Computed values

Crystal & Space group & Method & Polycrystalline longitudinal sound velocity [km/s] & Transverse wave speed c$_T$ in a polycrystalline solid [km/s] & θ$_D$ from elastic constants [K] & lab value \\
\hline
In8TeSeS6 & Cm & GGA-PBE & 2.624 & 1.653 & 178.6 & - \\
ZrOTe & P213 & GGA-PBE & 4.806 & 2.327 & 292.7 & - \\
BeFeNiSi & F$\bar{4}$3m & PET-OMat-S (machine-learned potential) & 7.529 & 4.060 & 630.3 & - \\
AlF$_3$ & R$\bar{3}$m & PET-MAD-S 1.6 (machine-learned potential) & 8.800 & 5.068 & 739.0 & - \\
MnFePdNi & P4mm & GGA-PBEsol & 5.521 & 2.893 & 415.4 & - \\
CsRb$_3$Br$_2$I$_2$ & I4mm & GGA-PBEsol & 2.433 & 1.360 & 133.2 & - \\
Ga$_3$Al$_3$As$_2$P$_4$ & Cm & SevenNet-l3i5 (machine-learned potential) & 5.840 & 3.200 & 381.3 & - \\
InGa2AlSb4 & Cm & SevenNet-l3i5+D3(BJ) (machine-learned potential) & 3.481 & 1.725 & 185.7 & - \\
In$_2$Ga$_4$PSb$_3$As$_2$ & Pm & SevenNet-l3i5 (machine-learned potential) & 3.802 & 2.050 & 224.1 & - \\
B1 HfN & - & PET-OMAD-S (machine-learned potential) & 5.822 & 3.369 & 495.1 & Debye temperature = 291 K (NaCl type, 298 K, diffraction, X-ray Debye-Waller factors) \\
AlSb & - & GGA-PBE & 4.646 & 2.659 & 282.2 & longitudinal speed of sound = 4.91 km/s, transverse speed of sound = 2.84 km/s, Debye temperature = 292 K (referred to 0 K) \\
TlInTe5 & I-4 & PBE+D3(BJ) & 2.528 & 1.521 & 154.0 & - \\